DFT results

trigonal Ti4CuAl5 (No. 156), Zn on the Al site (site 4 of 5), on 1 of 20 sublattice sites by PBEsol -> electronic density of states near the Fermi level (within about 0.4 eV) 0.788 states/eV per atom
rhombohedral MgScPd4Ga2 (No. 166) by HSE03 -> electronic density of states near the Fermi level (within about 0.4 eV) 0.363 states/eV per atom
triclinic Ag2AlTeSe4 (No. 1), Ge on the Al site, on 1 of 4 sublattice sites by HISS -> electronic density of states near the Fermi level (within about 0.4 eV) 0.295 states/eV per atom
tetragonal MgAu2Sn (No. 123), neutral Mg-on-Sn antisite defect, periodic cell with 32 atoms by HSE06 -> electronic density of states near the Fermi level (within about 0.4 eV) 0.279 states/eV per atom
tetragonal LaRhAsO (No. 129), Si on the As site, on 1 of 8 sublattice sites by HSE06 -> electronic density of states near the Fermi level (within about 0.4 eV) 0.299 states/eV per atom
tetragonal ScRhPtSn (No. 119), Co on the Rh site, on 1 of 8 sublattice sites by PBEsol -> electronic density of states near the Fermi level (within about 0.4 eV) 0.475 states/eV per atom, near-E_F spin polarization 5.53 %, cell spin magnetic moment 0.945 Bohr magnetons, maximum local spin moment 0.872 Bohr magnetons
tetragonal Co3NiSi8 (No. 123), As on the Si site (next to 2 Co and 2 Ni), on 1 of 32 sublattice sites by r²SCAN+SOC -> electronic density of states near the Fermi level (within about 0.4 eV) 0.248 states/eV per atom
triclinic Zr5TaAsN5 (No. 1), distant dopant pair by optB86b-vdW -> electronic density of states near the Fermi level (within about 0.4 eV) 0.374 states/eV per atom